Task: estimate the r²SCAN result for the P(i) defect in RhAl (rhodium aluminide) (space group Pm-3m, cubic) (under 1 bar of P2, if no compound forms) (remark: not checked against measurements; the small cell strains the interstitial, raising its energy).
Answer: log10 of the solubility in P atoms per host atom (100 °C) -71.1, log10 of the solubility in P atoms per host atom (400 °C) -41.3 and log10 of the solubility in P atoms per host atom (800 °C) -27.4

Q: What does r²SCAN give for one phosphorus atom captured by a single vacancy in Pt (platinum) (space group Fm-3m, cubic) (vacancies in equilibrium, under 1 bar of P2, if no compound forms) (remark: not checked against measurements; run without spin, though r2SCAN would give the crystal moments; beyond the dilute limit, so only a formal value)?
A: The log10 of the solubility in P atoms per host atom (100 °C) is 9.1, the log10 of the solubility in P atoms per host atom (400 °C) is 3.6 and the log10 of the solubility in P atoms per host atom (800 °C) is 1.1.

Q: What does RPBE on rescaled r2SCAN geometries give for the P(i) defect in W (tungsten) (space group Pm-3n, cubic) (under 1 bar each of PH3 and H2, if no compound forms) (remark: not checked against measurements)?
A: The log10 of the solubility in P atoms per host atom (100 °C) is -50.9, the log10 of the solubility in P atoms per host atom (400 °C) is -28.1 and the log10 of the solubility in P atoms per host atom (800 °C) is -17.4.

Q: What does r²SCAN give for the P(i) defect in RuO2 (ruthenium oxide) (space group P4_2/mnm, tetragonal) (under 1 bar of P2, if no compound forms) (remark: not checked against measurements; run without spin, though r2SCAN would give the crystal moments; beyond the dilute limit, so only a formal value)?
A: The log10 of the solubility in P atoms per host atom (100 °C) is 8.8, the log10 of the solubility in P atoms per host atom (400 °C) is 2.5 and the log10 of the solubility in P atoms per host atom (800 °C) is -0.4.

Q: What does r²SCAN give for interstitial P in Ni2Si (space group Pnma) (P takes a site of Si and pushes that atom out, under 1 bar each of PH3 and H2, if no compound forms) (remark: not checked against measurements; the lowest interstitial has a host atom off its site, which may take a high barrier to reach; in the undisturbed crystal it would dissolve less, bind to vacancies more strongly and perhaps move faster)?
A: The log10 of the solubility in P atoms per host atom (100 °C) is -43.7, the log10 of the solubility in P atoms per host atom (400 °C) is -24.2 and the log10 of the solubility in P atoms per host atom (800 °C) is -15.0.

Task: estimate the r2SCAN+rVV10 on rescaled r2SCAN geometries result for the P(i) defect in IrO2 (iridium dioxide) (space group P4_2/mnm, tetragonal) (under 1 bar each of PH3 and H2, if no compound forms) (remark: not checked against measurements).
Answer: log10 of the solubility in P atoms per host atom (100 °C) -20.9, log10 of the solubility in P atoms per host atom (400 °C) -11.5 and log10 of the solubility in P atoms per host atom (800 °C) -7.1

Q: What does PBEsol on rescaled r2SCAN geometries give for the P(i) defect in PtAl2 (platinum dialuminide) (space group Fm-3m, cubic) (P takes a site of Pt and pushes that atom out, under 1 bar of P2, if no compound forms) (remark: not checked against measurements; the lowest interstitial has a host atom off its site, which may take a high barrier to reach; in the undisturbed crystal it would dissolve less, bind to vacancies much more strongly and perhaps move faster; beyond the dilute limit, so only a formal value)?
A: The log10 of the solubility in P atoms per host atom (100 °C) is 13.1, the log10 of the solubility in P atoms per host atom (400 °C) is 5.5 and the log10 of the solubility in P atoms per host atom (800 °C) is 2.0.

Task: estimate the r2SCAN+rVV10 on rescaled r2SCAN geometries result for interstitial P in Ti2N (space group P42/mnm) (P takes a site of N and pushes that atom out, under 1 bar each of PH3 and H2, if no compound forms) (remark: not checked against measurements; the lowest interstitial has a host atom off its site, which may take a high barrier to reach; in the undisturbed crystal it would dissolve less, bind to vacancies more strongly and perhaps move faster; beyond the dilute limit, so only a formal value).
Answer: log10 of the solubility in P atoms per host atom (800 °C) -0.9

Task: estimate the r2SCAN+rVV10 on rescaled r2SCAN geometries result for the P(i) defect in TaC (tantalum monocarbide) (space group Fm-3m, cubic) (P takes a site of C and pushes that atom out, under 1 bar each of PH3 and H2, if no compound forms) (remark: not checked against measurements; the small cell strains the interstitial, raising its energy).
Answer: log10 of the solubility in P atoms per host atom (100 °C) -92.7, log10 of the solubility in P atoms per host atom (400 °C) -50.7 and log10 of the solubility in P atoms per host atom (800 °C) -31.1